DFT results

monoclinic Bi2PdF8 (space group C2/m)
functional: r2SCAN+rVV10
net magnetization: 0.00 μB per atom

monoclinic La2HgOsO8 (space group C2/m)
functional: r2SCAN shifted to the HSE06 gap
n(0): 2.59
clamped-ion dielectric permittivity ε(∞): 6.71
n at 589 nm: 3.17
long-wavelength refractive-index anisotropy: 0.261
589 nm birefringence: 0.434
absorption threshold for vertical transitions at α = 1 μm⁻¹: 2.21 eV

hexagonal MnNb4Te8 (space group P6_3/mmc)
functional: r2SCAN+rVV10
mean Mn Bader volume: 12.8 Å3
mean Nb Bader volume: 16.2 Å3
mean Te Bader volume: 32.0 Å3

tetragonal Rb2MnF5 (space group P4/mmm)
functional: r2SCAN+U
mean Rb Bader volume: 25.6 Å3
mean Mn Bader volume: 7.4 Å3
mean F Bader volume: 15.6 Å3

tetragonal La2MgAg3Al4 (space group P-4m2)
functional: DFT (r2SCAN)
E_form: -0.36 eV per atom

cubic PaFe3B (space group Pm-3m)
functional: DFT (r2SCAN)
interband imaginary permittivity ε″ at 0.5 eV: 3.7
interband imaginary permittivity ε″ at 0.75 eV: 10
interband imaginary permittivity ε″ at 1 eV: 27
interband imaginary permittivity ε″ at 1.25 eV: 32
interband imaginary permittivity ε″ at 1.5 eV: 27
interband imaginary permittivity ε″ at 2 eV: 24

tetragonal YPdGa5 (space group P4/mmm)
functional: DFT (r2SCAN)
mean Y Bader volume: 15.0 Å3
mean Pd Bader volume: 19.6 Å3
mean Ga Bader volume: 18.8 Å3

tetragonal BaPd2In2 (space group P4/nmm)
functional: DFT (r2SCAN)
bulk resistivity times mean free path along the axis where the product is largest: 37.1 ×10⁻¹⁶ Ω m²

orthorhombic NaLaSiO4 (space group Pnma)
functional: DFT (r2SCAN)
shortest Si–O distance: 1.62 Å
shortest Na–O distance: 2.37 Å
shortest La–O distance: 2.43 Å

orthorhombic K2NaCdBr5 (space group Cmc2_1)
functional: r2SCAN+rVV10
average electron effective mass: 0.42 m_e

α-PbSnF4 (space group P4/nmm), 119Sn Mössbauer spectrum
functional: r2SCAN+rVV10
Sn isomer shift δ (vs. CaSnO3 or SnO2): 3.19 mm/s
Sn Mössbauer ΔEQ: 2.05 mm/s
EFG tensor eigenvalue Vzz for Sn: -24.8 ×10²¹ V/m²
electric field gradient asymmetry η at the tin nucleus: 0.00

monoclinic Cs3LiU2Te6 (space group C2/m)
functional: r2SCAN+rVV10
degree of spin polarization of the current: 100 %

monoclinic PtSbSe4 (space group C2/m)
functional: r2SCAN+rVV10
hyperbolic bandwidth: 0.00 eV
average interband dielectric loss factor ε″ over the 800–2500 nm band: 7.6

ScZr2Ga6 (space group P6/mmm)
functional: DFT (r2SCAN)
V/N: 17.8 Å^3/atom

triclinic C22H24O16Sm2 (space group P-1)
functional: hybrid DFT (HSE06)
remark: 4f levels left out
calculated E_gap: 4.54 eV

monoclinic YHf2Zr3N6 (space group C2/m)
functional: DFT (r2SCAN)
bulk resistivity times mean free path along the axis where the product is largest: 13.4 ×10⁻¹⁶ Ω m²